DFT results

With DFT-HSE06, we obtain for polar orthorhombic (Pca21) HfO2 with La on 12.5% of the cation sites, Si on 6.25% of the cation sites and compensating vacancies on 3.12% of the O sites (stress-free, one quasi-random Hf26La4Si2O62 cell) a mean static relative permittivity at constant strain of 23.2, an ε11^S (static, a = long axis) of 21.2, a clamped static relative permittivity along b of 24.7 and a static dielectric constant along the polar c axis at fixed strain of 23.8.
With DFT (LDA), we obtain for tetragonal (P42/nmc) Hf0.5Zr0.5O2 with Ge on 3.12% of the cation sites and Ce on 3.12% of the cation sites (stress-free, one quasi-random Hf15Zr15GeCeO64 cell) (remark: the same calculation in r2SCAN+rVV10 missed its lab check; functionals disagree widely) a mean static relative permittivity at constant strain of 36.9, a lowest principal static dielectric constant at constant strain of 23.0, a middle principal static relative permittivity at fixed strain of 40.2 and a greatest principal value of the static relative permittivity tensor at zero strain change of 47.5.
Calculations on t-phase HfO₂ (space group P42/nmc) with 3.12 cation% Al and 3.12 cation% P (zero stress, one Hf₃₀AlPO₆₄ special quasirandom structure (SQS)) with DFT (LDA) (remark: the same calculation in r2SCAN+rVV10 missed its lab check; the tetragonal cell is distorted, and is tetragonal only on average) yield a mean static relative permittivity at constant strain of 33.6, a lowest principal static dielectric constant at constant strain of 21.2, a middle principal static relative permittivity at fixed strain of 38.2 and a greatest principal value of the static relative permittivity tensor at zero strain change of 41.3.
Calculations on rock-salt CaO with 1 Mg for Ca in 16 formula units (stress-free, space group Im-3m, pseudocubic axes a ≤ b ≤ c, single domain at 0 K and fixed strain) with r²SCAN+rVV10 with PBEsol's Born charges and ε∞ (remark: this method missed its lab check) yield an average total (electronic + ionic) dielectric constant of 15.9, a static εr (E ∥ a) of 15.9, a b-axis static k value of 15.9 and a total (ionic + electronic) dielectric constant in the c direction of 15.9.
Calculations on C-doped tetragonal (P42/nmc) Hf₀.₅Zr₀.₅O₂ with C on 3.12% of anion sites and charge-compensating O vacancies on 3.12% of O sites (zero stress, one Hf₁₆Zr₁₆C₂O₆₀ special quasirandom structure (SQS)) with DFT-HSE06 (remark: the same calculation in r2SCAN+rVV10 missed its lab check; the tetragonal cell is distorted, and is tetragonal only on average) yield a mean static relative permittivity at constant strain of 42.1, a lowest principal static dielectric constant at constant strain of 21.0, a middle principal static relative permittivity at fixed strain of 38.6 and a greatest principal value of the static relative permittivity tensor at zero strain change of 66.7.
With DFT (LDA), we obtain for P21/c Hf₀.₅Zr₀.₅O₂ co-doped with 3.12% Al on the cation sublattice and 1.56% H on the anion sublattice (zero stress, one Zr₁₆Hf₁₅AlO₆₃H special quasirandom structure (SQS)) a mean static relative permittivity at constant strain of 18.1, a lowest principal static dielectric constant at constant strain of 14.8, a middle principal static relative permittivity at fixed strain of 18.9 and a greatest principal value of the static relative permittivity tensor at zero strain change of 20.6.
With DFT (LDA), we obtain for t-phase Hf₀.₅Zr₀.₅O₂ (space group P42/nmc) with 12.5 cation% Y and 6.25 cation% Mo (zero stress, one Hf₁₃Zr₁₃Y₄Mo₂O₆₄ special quasirandom structure (SQS)) (remark: the same calculation in r2SCAN+rVV10 missed its lab check; the tetragonal cell is distorted, and is tetragonal only on average) a mean static relative permittivity at constant strain of 35.4, a lowest principal static dielectric constant at constant strain of 25.0, a middle principal static relative permittivity at fixed strain of 36.9 and a greatest principal value of the static relative permittivity tensor at zero strain change of 44.3.
Calculations on polar o-ZrO₂ with 12.5% of the cations replaced by Sc and 3.12% of the O sites left vacant as compensation ((001) layer biaxially strained by +2%, one Zr₂₈Sc₄O₆₂ quasirandom cell, no configurational averaging) with DFT-r2SCAN (remark: not checked against measurements; the polar phase is strongly distorted) yield a mean static relative permittivity at constant strain of 30.7, an out-of-plane static dielectric constant at fixed strain of 37.7, a mean optical dielectric constant of 4.89, an ε11^S (static, a = long axis) of 22.2, a clamped static relative permittivity along b of 32.1 and a static dielectric constant along the polar c axis at fixed strain of 37.7.
With DFT (LDA), we obtain for rock-salt SrO with 4 Be for Sr in 16 formula units (one quasi-random cell, stress-free, space group P1, pseudocubic axes a ≤ b ≤ c, single domain at 0 K and fixed strain) (remark: the same calculation in r2SCAN+rVV10 missed its lab check) an average total (electronic + ionic) dielectric constant of 12.1, a static εr (E ∥ a) of 10.8, a b-axis static k value of 12.9 and a total (ionic + electronic) dielectric constant in the c direction of 12.6.
With r²SCAN+rVV10, we obtain for P21/c ZrO₂ co-doped with 6.25% V on the cation sublattice and 3.12% N on the anion sublattice (zero stress, one Zr₃₀V₂O₆₂N₂ special quasirandom structure (SQS)) a mean static relative permittivity at constant strain of 20.6, a lowest principal static dielectric constant at constant strain of 17.5, a middle principal static relative permittivity at fixed strain of 22.2 and a greatest principal value of the static relative permittivity tensor at zero strain change of 22.3.
Calculations on rutile TiO2 with 4 Mg for Ti and 8 Sb for Ti in 12 formula units (lowest arrangement found, stress-free, space group P42/mnm, the ideal rutile cell's axes a ≤ b, single domain at 0 K and fixed strain) with DFT (LDA) (remark: the same calculation in r2SCAN+rVV10 missed its lab check; undoped rutile TiO2 comes out much too soft) yield an average total (electronic + ionic) dielectric constant of 10.6, a static εr (E ∥ a) of 11.4, a b-axis static k value of 11.4 and a total (ionic + electronic) dielectric constant in the c direction of 9.14.
With DFT-PBEsol, we obtain for Sc-substituted m-phase Hf₀.₇₅Zr₀.₂₅O₂ (P21/c) with a Sc cation fraction of 12.5% and a compensating O-vacancy fraction of 3.12% (zero stress, one Hf₂₁Zr₇Sc₄O₆₂ special quasirandom structure (SQS)) a mean static relative permittivity at constant strain of 18.3, a lowest principal static dielectric constant at constant strain of 15.6, a middle principal static relative permittivity at fixed strain of 19.1 and a greatest principal value of the static relative permittivity tensor at zero strain change of 20.1.
Calculations on Sc/V co-substituted Pca2₁ HfO₂ (Sc on 3.12% of cation sites, V on 3.12% of cation sites) (zero stress, one Hf₃₀ScVO₆₄ special quasirandom structure (SQS)) with DFT-r2SCAN yield a mean static relative permittivity at constant strain of 24.2, an ε11^S (static, a = long axis) of 21.5, a clamped static relative permittivity along b of 26.0 and a static dielectric constant along the polar c axis at fixed strain of 25.2.
With r²SCAN+rVV10 with PBEsol's Born charges and ε∞, we obtain for a (110) superlattice of perovskite SrTiO3 and CaTiO3 (2 and 2 cation planes in turn, stress-free, space group P-1, pseudocubic axes a ≤ b, single domain at 0 K and fixed strain) (remark: this method missed its lab check; a very soft mode makes the permittivity uncertain normal to the layers; functionals disagree over twofold along one direction; omits the quantum motion that keeps real SrTiO3 non-polar) an average total (electronic + ionic) dielectric constant of 491, a zero-frequency relative permittivity along the layer normal of 680, a static εr (E ∥ a) of 530, a b-axis static k value of 730 and a total (ionic + electronic) dielectric constant in the c direction of 215.
With r²SCAN+rVV10 with PBEsol's Born charges and ε∞, we obtain for anatase-type TiO₂ doped with 1 Ti-site B and 1 O-site F per 16 formula units (lowest-energy config. found, stress = 0, SG P1, ideal anatase axes, a ≤ b, single domain, const. strain, T = 0 K) (remark: this method missed its lab check; the cell is polar, so this may be a frozen ferroelectric's response) an average total (electronic + ionic) dielectric constant of 42.6, a static εr (E ∥ a) of 54.1, a b-axis static k value of 47.8 and a total (ionic + electronic) dielectric constant in the c direction of 25.9.
Calculations on P21/c HfO₂ co-doped with 12.5% Gd on the cation sublattice and 6.25% F on the anion sublattice (zero stress, one Hf₂₈Gd₄O₆₀F₄ special quasirandom structure (SQS)) with DFT-PBEsol yield a mean static relative permittivity at constant strain of 17.7, a lowest principal static dielectric constant at constant strain of 15.0, a middle principal static relative permittivity at fixed strain of 18.4 and a greatest principal value of the static relative permittivity tensor at zero strain change of 19.5.
Calculations on anatase TiO2 with 4 Zn for Ti and 8 Ta for Ti in 12 formula units (lowest arrangement found, stress-free, space group P-1, the ideal anatase cell's axes a ≤ b, single domain at 0 K and fixed strain) with r²SCAN+rVV10 with PBEsol's Born charges and ε∞ (remark: this method missed its lab check) yield an average total (electronic + ionic) dielectric constant of 21.0, a static εr (E ∥ a) of 19.7, a b-axis static k value of 25.4 and a total (ionic + electronic) dielectric constant in the c direction of 17.9.
Calculations on Sr₄Ti₃O₁₀:Pb (Ruddlesden-Popper structure, 4 Pb in place of Sr per 2 f.u.) (lowest-energy ordering found, zero-stress cell, space group P1, in-plane axes of the ideal RP cell labeled a ≤ b, single domain at 0 K under fixed strain) with DFT-PBEsol (remark: the same calculation in r2SCAN+rVV10 missed its lab check; the cell is polar, so this may be a frozen ferroelectric's response) yield an average total (electronic + ionic) dielectric constant of 117, a static εr (E ∥ a) of 160, a b-axis static k value of 42.2 and a total (ionic + electronic) dielectric constant in the c direction of 148.
With DFT-PBEsol, we obtain for tetragonal (P42/nmc) Hf0.5Zr0.5O2 with Y on 6.25% of the cation sites and W on 3.12% of the cation sites (stress-free, one quasi-random Zr15Hf14Y2WO64 cell) (remark: the same calculation in r2SCAN+rVV10 missed its lab check) a mean static relative permittivity at constant strain of 45.6, a lowest principal static dielectric constant at constant strain of 23.2, a middle principal static relative permittivity at fixed strain of 47.7 and a greatest principal value of the static relative permittivity tensor at zero strain change of 65.9.
Calculations on monoclinic (P21/c) Hf0.5Zr0.5O2 with Zn on 3.12% of the cation sites and W on 3.12% of the cation sites (stress-free, one quasi-random Hf15Zr15ZnWO64 cell) with r²SCAN+rVV10 yield a mean static relative permittivity at constant strain of 19.3, a lowest principal static dielectric constant at constant strain of 15.9, a middle principal static relative permittivity at fixed strain of 20.3 and a greatest principal value of the static relative permittivity tensor at zero strain change of 21.8.
Calculations on tetragonal (P42/nmc) Hf0.75Zr0.25O2 with Ti on 3.12% of the cation sites (stress-free, one quasi-random Hf23Zr8TiO64 cell) with DFT-r2SCAN (remark: the same calculation in r2SCAN+rVV10 missed its lab check; functionals disagree widely) yield a mean static relative permittivity at constant strain of 98.7, a lowest principal static dielectric constant at constant strain of 17.6, a middle principal static relative permittivity at fixed strain of 134.1 and a greatest principal value of the static relative permittivity tensor at zero strain change of 144.5.
Calculations on t-phase HfO₂ (space group P42/nmc) with 6.25 cation% Ba and 6.25 cation% W (zero stress, one Hf₂₈Ba₂W₂O₆₄ special quasirandom structure (SQS)) with DFT-HSE06 (remark: the same calculation in r2SCAN+rVV10 missed its lab check; the tetragonal cell is distorted, and is tetragonal only on average) yield a mean static relative permittivity at constant strain of 32.5, a lowest principal static dielectric constant at constant strain of 22.5, a middle principal static relative permittivity at fixed strain of 36.2 and a greatest principal value of the static relative permittivity tensor at zero strain change of 38.9.
Calculations on the 8-formula-unit perovskite SrZrO₃ cell containing 1 W in place of Zr and 1 vacant Sr site (most stable configuration found, fully relaxed, P1 symmetry, pseudocubic a ≤ b ≤ c, clamped single-domain values at 0 K) with DFT-PBEsol (remark: the same calculation in r2SCAN+rVV10 missed its lab check; the cell is polar, so this may be a frozen ferroelectric's response) yield an average total (electronic + ionic) dielectric constant of 47.6, a static εr (E ∥ a) of 58.7, a b-axis static k value of 47.5 and a total (ionic + electronic) dielectric constant in the c direction of 36.7.
Calculations on a (111) superlattice of rock-salt SrO and BaO (3 and 1 cation planes in turn, stress-free, space group R-3m, pseudocubic axes a ≤ b ≤ c, single domain at 0 K and fixed strain) with r²SCAN+rVV10 with PBEsol's Born charges and ε∞ (remark: not checked against measurements) yield an average total (electronic + ionic) dielectric constant of 22.2, a zero-frequency relative permittivity along the layer normal of 21.3, a static εr (E ∥ a) of 22.2, a b-axis static k value of 22.2 and a total (ionic + electronic) dielectric constant in the c direction of 22.2.